{"formula": "unsupported (001) nanosheet comprising 6 cationic layers of orthorhombic Pca21-Hf₀.₅Zr₀.₅O₂", "case": "polar axis c, Hf and Zr in alternate planes, 1×2 cell, with 2 × (OH⁻ added on the positive face and H⁺ added on the negative face), doped with 1 N for O and 1 F for O per 53 Å² cell, dopants in the outermost cation layer at the polarization's positive face", "xc": "r2SCAN+rVV10", "remark": "not checked against measurements; includes a lasting rearrangement of the host", "solution energy of nitrogen for host + HF + NH₃ → N-doped host + H₂O [eV per N]": 0.159}